Simulation summary

Formula	Space group	Method	Result
ordered Cs0.75Na0.25Se	#71	SevenNet-l3i5 (machine-learned potential)	energy of formation -0.92 eV/atom
Mo5Fe	#12	MACE-MPA-0 (machine-learned potential)	shear modulus (Hill average) 93.22 GPa; Young's modulus (Hill average) 249.8 GPa; Poisson's ratio (Hill average) 0.340; longitudinal speed of sound in a polycrystal 6.268 km/s; transverse speed of sound in a polycrystal 3.085 km/s; elastic Debye temperature 416.9 K